{"formula": "Cu substituting for W at the coincidence interface of tetragonal WSi2(110) with Ti-terminated TiN(111)", "case": "one solute atom per 0.71 nm², matched at 4:9 surface cells, rotated by 0.2°, TiN strained by 1.2% and 0.4%", "xc": "r2SCAN", "remark": "not checked against measurements; an idealized interface, with no sites tried inside the TiN; the conductor would break within itself first", "E_seg at the TiN fracture surface vs. a bulk WSi2 substitutional site (negative = bound) [eV]": -1.71}
{"formula": "Sb substituting for Si at the coincidence interface of tetragonal WSi2(110) with Si-terminated 3C-SiC(111)", "case": "one solute per 0.71 nm² of interface, lattice-matched at 4:9 surface cells with a 0.2° twist, mismatch strain of -1.7% and -2.5% taken up by SiC", "xc": "r2SCAN", "remark": "not checked against measurements; an idealized interface, with no sites tried inside the SiC", "substitutional-solute segregation energy to the WSi2 fracture surface from bulk WSi2 (negative for favorable segregation) [eV]": -3.10}